First-principles data

Formula & Symmetry & Functional & Result \\
\hline
Sc4ZnGeC2 & P-6m2 & DFT-r2SCAN & shear modulus 59.0 GPa; Young's modulus 146 GPa; Poisson ratio 0.24; density 4.21 g/cm³; hydrostatic bulk modulus 93.0 GPa; universal anisotropy index 0.10 \\
ScPd14Cu & P4/mmm & DFT-r2SCAN & states at the Fermi level 1.18 per eV per atom \\
Hf₂Eu₂O₇ & Fd3̄m, No. 227 & DFT-r2SCAN & sizes of spin moments (with spin-orbit coupling, Eu) 5.96 μB; net spin moment (with spin-orbit coupling) 11.96 μB per formula unit \\
LaYAgGa & F-43m & DFT-r2SCAN & electrons per atom (filled shells, Ag 4d) 9.7; band centre from the Fermi level (filled shells, Ag 4d) -5.20 eV; electrons per atom (filled shells, Ga 4s) 1.2; band centre from the Fermi level (filled shells, Ga 4s) -6.04 eV; electrons per atom (filled shells, Ga 4p) 2.5; band centre from the Fermi level (filled shells, Ga 4p) -1.51 eV \\
Ca₂NF & Fd3̄m, No. 227 & DFT-r2SCAN & elastic constant (C11) 128 GPa; elastic constant (C12) 50.5 GPa; elastic constant (C44) 58.8 GPa \\
GaIr₂TiCa & I4̄m2, No. 119 & DFT-r2SCAN & permittivity at 633 nm (ε1) 6.3; permittivity at 633 nm (ε2) 17 \\
Na₂SnB₂O₆ & R3̄, No. 148 & r²SCAN shifted to the HSE06 gap & onset of direct absorption at 1 per μm 5.97 eV; calculated onset above band gap 0.68 eV; onset of direct absorption at 10 per μm 6.68 eV; direct absorption at 589 nm 0.00 per μm; efficiency of an ideal solar cell 0.5 μm thick by direct absorption 0.0 % \\
AuNa₂P & Cmcm, No. 63 & DFT-r2SCAN & mean Bader charge (Na) 0.82 e; mean Bader charge (Au) -0.57 e; mean Bader charge (P) -1.08 e \\